First-principles data

At the r2SCAN level, Ti3VSi2Ge2 (Pmmm) shows a near-Fermi-level density of states (DOS, window half-width ≈ 0.2 eV) of 0.583 states/eV per atom.
At the LAK level, Cd5 Sn1 (#155) ((0001) plane strained biaxially by -1%) shows a near-Fermi-level density of states (DOS, window half-width ≈ 0.2 eV) of 0.373 states/eV per atom.
According to revPBE, Ni1 Si4 Ti2 Zr1 (#6) (remark: doubtful: the average over energy may be far from the value at the Fermi level itself, and can even change the other way) has a near-Fermi-level density of states (DOS, window half-width ≈ 0.2 eV) of 0.571 states/eV per atom.
At the MS2 level, Rh1 Zr1 (#221) shows a near-Fermi-level density of states (DOS, window half-width ≈ 0.2 eV) of 0.969 states/eV per atom and an average v_F of 5.398 10⁵ m/s.